Computed values

RbKC2(010) slab in Pnma, #62, 14.3 Å film
functional: DFT-LDA
E_vac − E_VBM: 3.8 eV

RuNi3Si8 in Fmmm, #69
functional: r2SCAN meta-GGA
unit-cell parameter a: 7.694 Å
b: 7.694 Å
c-axis lattice parameter: 10.85 Å

Sc4In4Te3Se5 in Cm, #8
functional: MACE-MPA-0 (machine-learned potential)
bulk modulus: 29 GPa

MoCr(110) slab in Pm-3m, #221, 12.7 Å film
functional: MS-PBEl
remark: doubtful: it includes the strain energy of another functional's geometry
specific surface energy: 3.2 J m-2

Pb2STe(11-20) slab in R3m, #160, 12.8 Å film
functional: HISS
theoretical band gap: 1.8 eV

Li4BaBi2(10-10) slab in R-3m, #166, 4.2 Å film
functional: DFT-LDA
remark: doubtful: it includes the strain energy of another functional's geometry
specific surface energy: 0.7 J m-2

V3Mo3Sb2(10-10) slab in R32, #155, 10.1 Å film
functional: PET-OMAD-S (machine-learned potential)
specific surface energy: 2.2 J m-2

AuSnSb2 in I-42d, neutral O interstitial, 32-atom cell, from the pure elements
functional: GGA-PBEsol
formation enthalpy: -1.4 eV

Ca3Pt4Ga2 in C2/m, (010) surface, 6.4 Å film
functional: WC
work function φ: 3.4 eV

Ti4Mn16Al3Ga in P-43m, #215
functional: vdW-DF2
remark: doubtful: it includes the strain energy of another functional's geometry
heat of formation: -0.2 eV/atom

Zr4Ti3Mn5V4 in I4mm, #107
functional: MACE-MPA-0 (machine-learned potential)
volume per atom: 15 Å3/atom

Pd3Se4 in R-3m, #166, Te-on-Se substitution (site 1 of 2), 1 in 16
functional: TM
N(E) within ~0.4 eV of EF: 0.399 states/eV per atom